Calculations on Co4 Mn3 Pb1 (P4/mmm) with DFT-r2SCAN yield a calculated VBM–CBM gap of 0.00 eV.
With vdW-DF-cx, we obtain for B1 C2 Re2 Sc2 (P1) a N(E) within ~0.4 eV of E_F of 0.400 states/eV per atom.